Simulation summary

Compound  Symmetry  Method  Result
CuAu2RhO4  P2/m, #10  r2SCAN  enthalpy of formation -0.6 eV atom⁻¹
Ba2NiPoO6  C2/m, #12  r2SCAN+U  magnetic moment per atom 0.0 Bohr magnetons per atom
BeSbF5  P1  r2SCAN+rVV10  cell volume per atom 14 Å3/atom
TlBSe2S  Cc, #9  HSE06  calculated E_gap 1.6 eV
TlFeO2  Ima2, #46  r2SCAN+U  largest atom-resolved magnetic moment 3.69 Bohr magnetons; net magnetization 0.00 T; energy by which FM order is favored over the best competing order -304 meV per magnetic atom
Tb2Ir3Cu  R-3m, #166  r2SCAN  enthalpy of formation -0.7 eV atom⁻¹
Pt2GeSiTe2  Cm, #8  r2SCAN+rVV10  enthalpy of formation -0.5 eV atom⁻¹
Tl3SbS3  R3m, #160  r2SCAN+rVV10  incompressibility 25 GPa
K5Cu4O9  Immm, #71  r2SCAN  decomposition energy (negative if stable) 85 meV atom⁻¹
KRe2P2  I4/mmm, #139  r2SCAN  calculated E_gap 0.0 eV
BaLa2FeS5  I4/mcm, #140  r2SCAN  density 4.83 g/cc; decomposition energy (negative if stable) 0 meV atom⁻¹; cohesion energy 5.35 eV atom⁻¹
NiSeO4  Cmcm  r2SCAN  max. AM spin splitting 0.11 eV; average altermagnetic spin splitting 0.015 eV; energy gain of the most stable altermagnetic configuration over the lowest non-altermagnetic one 3.4 meV per magnetic atom
Cs3H2PO3(HPO3)  Cm  r2SCAN  density 3.51 g/cc; cohesion energy 4.22 eV atom⁻¹
Cs3NiO3  C2/m, #12  r2SCAN  calculated E_gap 0.9 eV
CdI2-type TiTe2  -  PBE  magnetic moment per atom 0.0 Bohr magnetons per atom
CsAl(CN2)2  I4/mcm, #140  a fit to the RPA's screening (on r2SCAN's bands)  range-separation parameter μ 1.27 Å⁻¹